First-principles data

Pt2Rh(01-11) slab (P-3m1)
functional: r²SCAN+rVV10
surface energy: 2.19 J/m2